DFT results

With r²SCAN+D4, we obtain for Li incorporated on the K sublattice in tetragonal KAcCl4 in P4/mmm (1 of 4 replaced) a substitution energy of 1.08 eV.

With HSE06, we obtain for the tetragonal ordered Mg0.2Zn0.8Se(100) surface in I-4 (film thickness 9.0 Å) a theoretical lowest direct band-gap energy E_dir of 2.224 eV.

Calculations on Nb incorporated on the Ta sublattice in trigonal Hf2TaS4Te2 in P3m1 (1 of 4 replaced) with r²SCAN+D3(BJ) yield a density of states N(E) averaged over approximately E_F ± 0.4 eV of 0.348 states/eV per atom.

With rVV10, we obtain for triclinic Re2SSeTe2 in P-1 an atomic volume of 23.5 Å³ per atom.

With HISS, we obtain for NaAg2AsO4 in I-42m a theoretical lowest direct band-gap energy E_dir of 3.144 eV.

With LDA, we obtain for a neutral Ga interstitial in rhombohedral Ni6ZnGa8 in R-3 (30-atom cell, μ_i = μ_i(pure element)) (remark: doubtful: it includes the strain energy of another functional's geometry) a defect formation enthalpy ΔH_f of 0.35 eV.

With LDA, we obtain for Ti incorporated on the Zr sublattice (next to 6 Al, 7 Au and 1 Ni) in trigonal Zr2NiAu3Al2 in P3m1 (25% Ti substitution) a density of states N(E) averaged over approximately E_F ± 0.4 eV of 0.537 states/eV per atom.

With LDA, we obtain for the (010) surface of WAlO4 in Cmmm (6.6 Å film) a density of states N(E) averaged over approximately E_F ± 0.2 eV of 0.443 states/eV per atom.

With r²SCAN-L, we obtain for MgPt2Si2 in C2/m a density of states N(E) averaged over approximately E_F ± 0.2 eV of 0.272 states/eV per atom.

Calculations on orthorhombic Pd8AgZn2 in Immm with r²SCAN+SOC yield a heat of formation of -0.20 eV/atom.

With r2SCAN, we obtain for Mg2Cd2Hg4Te3Se5 in I4mm a heat of formation of -0.43 eV/atom.

With r2SCAN, we obtain for triclinic Co2Ni3Pt5Cu6 in P1 a density of states N(E) averaged over approximately E_F ± 0.4 eV of 0.750 states/eV per atom, a spin polarization around the Fermi energy of -44.08 % and a largest on-site spin moment of 2.101 μ_B.